DFT results

We ran HSE06 on Ba2MnZn2P2O2 (I4/mmm) and found that its enthalpy of formation is -1.47 eV per atom.
When trigonal ScIn₂N₃ (No. 156) is calculated with PET-MAD-S 1.6 (machine-learned potential), the enthalpy of formation is -0.69 eV per atom.
When Pt2Cu3 (R-3m) is calculated with vdW-DF-C09, the enthalpy of formation is -0.10 eV per atom.
We ran SevenNet-l3i5 (machine-learned potential) on YFe2SiP (I4mm) and found that its enthalpy of formation is -0.89 eV per atom.
We ran AM05 on orthorhombic In₂GaBBi₂Sb₂ (No. 25) (remark: doubtful: it includes the strain energy of another functional's geometry) and found that its enthalpy of formation is 0.24 eV per atom.
When tetragonal Cu₄Sb (No. 87) is calculated with r²SCAN, the enthalpy of formation is 0.10 eV per atom.
When Bi3O4I (P4/mmm) is calculated with r²SCAN, the enthalpy of formation is -1.25 eV per atom.
When tetragonal Zn₂AsBr (No. 122) is calculated with PET-MAD-S 1.6 (machine-learned potential), the enthalpy of formation is -0.58 eV per atom.
We ran BEEF-vdW on HfPdCuSi2 (I-4m2) and found that its enthalpy of formation is -0.53 eV per atom.
We ran r²SCAN on chalcopyrite CdSnAs₂ and found that its enthalpy of formation is -0.21 eV per atom. In experiments on CdSnAs2 (I-42d), the formation enthalpy is -60.7 kJ/mol.
When triclinic RbPCl₃F (No. 1) is calculated with HSE06, the enthalpy of formation is -1.52 eV per atom.
When Zr2NiAl (Pmm2) is calculated with GGA-PBEsol, the enthalpy of formation is -0.32 eV per atom.